Simulation summary

r²SCAN+rVV10 gives C8H4N2O2 (space group P2_1/c) an average atomic basin volume of carbon from Bader analysis of 8.9 Å^3, an average atomic basin volume of hydrogen from Bader analysis of 5.8 Å^3, an average atomic basin volume of oxygen from Bader analysis of 13.8 Å^3 and an average atomic basin volume of nitrogen from Bader analysis of 16.8 Å^3.

r2SCAN predicts that La2RhPd (space group P2_1/m) has an average atomic basin volume of lanthanum from Bader analysis of 22.8 Å^3, an average atomic basin volume of rhodium from Bader analysis of 26.6 Å^3 and an average atomic basin volume of palladium from Bader analysis of 26.5 Å^3.

r2SCAN predicts that Ba2PdSi3 (space group Fmmm) has an average atomic basin volume of barium from Bader analysis of 27.3 Å^3, an average atomic basin volume of palladium from Bader analysis of 26.2 Å^3 and an average atomic basin volume of silicon from Bader analysis of 24.5 Å^3.

r2SCAN predicts that Nb5PdAu4 (space group P4/mmm) has an average atomic basin volume of niobium from Bader analysis of 14.6 Å^3, an average atomic basin volume of palladium from Bader analysis of 18.2 Å^3 and an average atomic basin volume of gold from Bader analysis of 20.0 Å^3.

r2SCAN predicts that NiIr2S4 (space group Fd-3m) has an average atomic basin volume of nickel from Bader analysis of 13.7 Å^3, an average atomic basin volume of iridium from Bader analysis of 15.0 Å^3 and an average atomic basin volume of sulfur from Bader analysis of 18.2 Å^3.

r²SCAN+rVV10 gives Rb2AgCrSe4 (space group Fddd) an average atomic basin volume of rubidium from Bader analysis of 28.1 Å^3, an average atomic basin volume of silver from Bader analysis of 22.6 Å^3, an average atomic basin volume of chromium from Bader analysis of 11.2 Å^3 and an average atomic basin volume of selenium from Bader analysis of 37.0 Å^3.

r2SCAN predicts that LaCuSi3 (space group I4mm) has an average atomic basin volume of lanthanum from Bader analysis of 20.7 Å^3, an average atomic basin volume of copper from Bader analysis of 14.9 Å^3 and an average atomic basin volume of silicon from Bader analysis of 17.7 Å^3.

r2SCAN predicts that Hf2CAs (space group P63/mmc) has an average atomic basin volume of hafnium from Bader analysis of 12.6 Å^3, an average atomic basin volume of carbon from Bader analysis of 15.2 Å^3 and an average atomic basin volume of arsenic from Bader analysis of 23.1 Å^3.

r2SCAN predicts that LiPaPt6 (space group P4/mmm) has an average atomic basin volume of lithium from Bader analysis of 3.2 Å^3, an average atomic basin volume of protactinium from Bader analysis of 15.9 Å^3 and an average atomic basin volume of platinum from Bader analysis of 18.4 Å^3.

r²SCAN+rVV10 predicts that Sb2TeSe5 (space group Cmcm) has an average atomic basin volume of antimony from Bader analysis of 23.2 Å^3, an average atomic basin volume of tellurium from Bader analysis of 25.2 Å^3 and an average atomic basin volume of selenium from Bader analysis of 34.3 Å^3.

r2SCAN gives Fr2CdSn (space group Cmcm) an average atomic basin volume of francium from Bader analysis of 50.3 Å^3, an average atomic basin volume of cadmium from Bader analysis of 40.2 Å^3 and an average atomic basin volume of tin from Bader analysis of 54.7 Å^3.

r²SCAN+U gives FeIn2SnO6 (space group P1) an average atomic basin volume of iron from Bader analysis of 10.0 Å^3, an average atomic basin volume of indium from Bader analysis of 12.0 Å^3, an average atomic basin volume of tin from Bader analysis of 10.2 Å^3 and an average atomic basin volume of oxygen from Bader analysis of 13.0 Å^3.

r2SCAN gives SrCoIrGe2 (space group I-4m2) an average atomic basin volume of strontium from Bader analysis of 17.6 Å^3, an average atomic basin volume of cobalt from Bader analysis of 14.1 Å^3, an average atomic basin volume of iridium from Bader analysis of 22.5 Å^3 and an average atomic basin volume of germanium from Bader analysis of 18.9 Å^3.

r²SCAN+rVV10 gives Ag3Br5 (space group P-1) an average atomic basin volume of silver from Bader analysis of 21.6 Å^3 and an average atomic basin volume of bromine from Bader analysis of 29.8 Å^3.

r²SCAN+rVV10 gives Ba2AgAuAs2 (space group P-6m2) an average atomic basin volume of barium from Bader analysis of 26.4 Å^3, an average atomic basin volume of silver from Bader analysis of 24.0 Å^3, an average atomic basin volume of gold from Bader analysis of 27.6 Å^3 and an average atomic basin volume of arsenic from Bader analysis of 29.2 Å^3.

r2SCAN gives Cu2Au6In (space group C2/m) an average atomic basin volume of copper from Bader analysis of 11.9 Å^3, an average atomic basin volume of gold from Bader analysis of 18.5 Å^3 and an average atomic basin volume of indium from Bader analysis of 15.5 Å^3.

r2SCAN predicts that Pd6Pt2Au3 (space group P-1) has an average atomic basin volume of palladium from Bader analysis of 14.7 Å^3, an average atomic basin volume of platinum from Bader analysis of 17.0 Å^3 and an average atomic basin volume of gold from Bader analysis of 16.7 Å^3.

r2SCAN predicts that Li2TiOsO6 (space group R3) has an average atomic basin volume of lithium from Bader analysis of 3.0 Å^3, an average atomic basin volume of titanium from Bader analysis of 6.9 Å^3, an average atomic basin volume of osmium from Bader analysis of 9.8 Å^3 and an average atomic basin volume of oxygen from Bader analysis of 12.5 Å^3.

r2SCAN predicts that BiO2 (space group C2/c) has an average atomic basin volume of bismuth from Bader analysis of 15.8 Å^3 and an average atomic basin volume of oxygen from Bader analysis of 13.5 Å^3.

r2SCAN gives Ti3Co2Al (space group P4/mmm) an average atomic basin volume of titanium from Bader analysis of 10.9 Å^3, an average atomic basin volume of cobalt from Bader analysis of 17.0 Å^3 and an average atomic basin volume of aluminum from Bader analysis of 19.1 Å^3.

r²SCAN+rVV10 gives CaScSb (space group I4/mmm) an average atomic basin volume of calcium from Bader analysis of 15.6 Å^3, an average atomic basin volume of scandium from Bader analysis of 18.6 Å^3 and an average atomic basin volume of antimony from Bader analysis of 47.8 Å^3.

r2SCAN predicts that BaRh2SnGe (space group I4mm) has an average atomic basin volume of barium from Bader analysis of 26.6 Å^3, an average atomic basin volume of rhodium from Bader analysis of 21.0 Å^3, an average atomic basin volume of tin from Bader analysis of 25.8 Å^3 and an average atomic basin volume of germanium from Bader analysis of 20.1 Å^3.

r²SCAN+rVV10 gives C30H38N6O2 (space group P-1) an average atomic basin volume of carbon from Bader analysis of 9.1 Å^3, an average atomic basin volume of hydrogen from Bader analysis of 6.7 Å^3, an average atomic basin volume of oxygen from Bader analysis of 13.5 Å^3 and an average atomic basin volume of nitrogen from Bader analysis of 16.2 Å^3.

r2SCAN predicts that Y5Ta2C7 (space group Cmmm) has an average atomic basin volume of yttrium from Bader analysis of 14.7 Å^3, an average atomic basin volume of tantalum from Bader analysis of 16.9 Å^3 and an average atomic basin volume of carbon from Bader analysis of 15.1 Å^3.